Calculated properties

According to optB88-vdW//rev-vdW-DF2, Al(C2H5)2F* dissociation to Al(C2H5)2* + F* on the CoAl(110) surface exposing both Al and Co (remark: the same calculation in rev-vdW-DF2 missed its lab check; further bonds break past the saddle) has a forward activation barrier from the adsorbed reactant of 0.69 eV and an apparent activation barrier, referenced to the gas-phase reactant of -1.10 eV.
At the RPBE//rev-vdW-DF2 level, the reaction CH3CH2CH2CH3* → CH3CH2CH2CH2* + H* on Al/Sc-terminated Al3Sc(111) (remark: the reactant is unbound in this method, so this means little) shows a forward activation barrier from the adsorbed reactant of 1.56 eV.
According to r²SCAN+rVV10//rev-vdW-DF2, Ru(C6H6)_ads → Ru_ads + C6H6_ads on ruthenium (10-11) (remark: the same calculation in rev-vdW-DF2 missed its lab check; an earlier saddle may be higher) has a forward activation barrier from the adsorbed reactant of 0.24 eV.
According to rev-vdW-DF2, the reaction HCOOH* → HCO* + OH* on Mo(110) precovered with 1.7 PhEt per nm² (1.75 nm² cell, PhEt: ethylbenzene) (remark: this method missed its lab check on clean surfaces' barriers; the search may have missed a lower arrangement of the layer) has a forward activation barrier from the adsorbed reactant of 0.39 eV and a transition-state energy relative to the separately adsorbed products of 1.71 eV.
At the r²SCAN+rVV10//rev-vdW-DF2 level, Al(CH3)ClF* → Al(CH3)Cl* + F* on the Al-terminated RuAl(100) surface (remark: the same calculation in rev-vdW-DF2 missed its lab check) shows a forward activation barrier from the adsorbed reactant of 1.21 eV and an apparent activation barrier, referenced to the gas-phase reactant of -1.33 eV.
At the RPBE//rev-vdW-DF2 level, dissociation of adsorbed SiHOC(CF3)(CHC(CF3)(O)) into adsorbed SiOC(CF3)(CHC(CF3)(O)) and an adsorbed H atom on the (111) surface of Rh shows a forward activation barrier from the adsorbed reactant of 0.13 eV.
At the RPBE//rev-vdW-DF2 level, the reaction dmap* → CH3N(CH3)CH2C(CH3)O* + H* on Cu(111) (dmap: 1-dimethylamino-2-propoxide) shows a forward activation barrier from the adsorbed reactant of 1.10 eV.
At the rev-vdW-DF2 level, the reaction Ti(N(CH3)2)3(Cp)* → Ti(N(CH3)2)3* + (Cp)* on Al-terminated Al3Ti(110) (remark: this method missed its lab check; the barrier may be too low, as DFT didn't follow the whole path; DFT didn't follow the whole path) shows a forward activation barrier from the adsorbed reactant of 1.14 eV and an apparent activation barrier, referenced to the gas-phase reactant of 0.04 eV.
At the RPBE//rev-vdW-DF2 level, the reaction Mo(cyclo[CCHCHCHCH])(Cp)* → Mo(Cp)* + cyclo[CCHCHCHCH]* on Si-terminated Mo3Si(110) shows a forward activation barrier from the adsorbed reactant of 0.82 eV.
At the r²SCAN+rVV10//rev-vdW-DF2 level, C–Si bond cleavage in chemisorbed SiC, leaving C and Si adatoms on Ir(211) (remark: the same calculation in rev-vdW-DF2 missed its lab check) shows a forward activation barrier from the adsorbed reactant of 0.42 eV.
According to r²SCAN+rVV10//rev-vdW-DF2, the reaction Mo(N(CH3)2)3(NH2)* → Mo(N(CH3)2)2(NH2)* + N(CH3)2* on Mo/N-terminated β-Mo2N(001) (remark: the same calculation in rev-vdW-DF2 missed its lab check; the barrier may be too low, as DFT didn't follow the whole path) has a forward activation barrier from the adsorbed reactant of 0.55 eV.
At the optB88-vdW//rev-vdW-DF2 level, AlF2I* dissociation to AlFI* + F* on the NiAl(110) surface exposing both Al and Ni (remark: the same calculation in rev-vdW-DF2 missed its lab check; a bond is so stretched that an adsorbate may be little more than its pieces; the top lies below the separated reactants or products) shows a forward activation barrier from the adsorbed reactant of 0.65 eV.